First-principles data

Within TASK, A15 Mo3Sn [Pm-3n] (remark: not checked against measurements) is found to have a product ρλ of resistivity and mean free path (constant mean free path) of 9.81 ×10⁻¹⁶ Ω m².
stannite Cu2HgSnTe4 (structure optimized with r2SCAN) was studied in PBEsol (remark: without dispersion, so weakly bound layers or chains may lie too far apart; its Fermi surface is small, so slight doping could change this greatly; it has a gap, or nearly one, in some functional, so may be no metal), where its product ρλ of resistivity and mean free path (constant mean free path, along a) equals 270 ×10⁻¹⁶ Ω m², its product ρλ of resistivity and mean free path (constant mean free path, along c) equals 289 ×10⁻¹⁶ Ω m² and its product ρλ of resistivity and mean free path (constant mean free path, from the conductivity's mean over directions) equals 276 ×10⁻¹⁶ Ω m².
Within r2SCAN, SrAu3Ge [P4/nmm] (structure optimized with r2SCAN) is found to have a product ρλ of resistivity and mean free path (constant mean free path, along a) of 16.1 ×10⁻¹⁶ Ω m², a product ρλ of resistivity and mean free path (constant mean free path, along c) of 11.6 ×10⁻¹⁶ Ω m² and a product ρλ of resistivity and mean free path (constant mean free path, from the conductivity's mean over directions) of 14.3 ×10⁻¹⁶ Ω m².
L12 PdCu3 [Pm-3m] was studied in LAK (remark: not checked against measurements), where its product ρλ of resistivity and mean free path (constant mean free path) equals 8.09 ×10⁻¹⁶ Ω m².
Cu2Al3 [P-3m1] was studied in RPBE (remark: not checked against measurements), where its product ρλ of resistivity and mean free path (constant mean free path, along a) equals 12.2 ×10⁻¹⁶ Ω m², its product ρλ of resistivity and mean free path (constant mean free path, along c) equals 13.4 ×10⁻¹⁶ Ω m² and its product ρλ of resistivity and mean free path (constant mean free path, averaged over directions) equals 12.6 ×10⁻¹⁶ Ω m².
Within HSE06, thallium monotelluride (TlTe) [I4/mcm] (structure optimized with r2SCAN) (remark: without dispersion, so weakly bound layers or chains may lie too far apart) is found to have a product ρλ of resistivity and mean free path (constant mean free path, along a) of 138 ×10⁻¹⁶ Ω m², a product ρλ of resistivity and mean free path (constant mean free path, along c) of 25.7 ×10⁻¹⁶ Ω m² and a product ρλ of resistivity and mean free path (constant mean free path, from the conductivity's mean over directions) of 56.2 ×10⁻¹⁶ Ω m².
YCoC2 [Amm2] (r2SCAN-optimized geometry with lattice parameters a < b < c) was studied in PBEsol, where its product ρλ of resistivity and mean free path (constant mean free path, along a) equals 19.5 ×10⁻¹⁶ Ω m², its product ρλ of resistivity and mean free path (constant mean free path, along b) equals 29.2 ×10⁻¹⁶ Ω m², its product ρλ of resistivity and mean free path (constant mean free path, along c) equals 28.1 ×10⁻¹⁶ Ω m² and its product ρλ of resistivity and mean free path (constant mean free path, from the conductivity's mean over directions) equals 24.8 ×10⁻¹⁶ Ω m².
PbPt2O4 [P-1] (r2SCAN-optimized geometry with lattice parameters a < b < c) was studied in HSE06, where its product ρλ of resistivity and mean free path (constant mean free path, from the conductivity's mean over directions) equals 31.1 ×10⁻¹⁶ Ω m².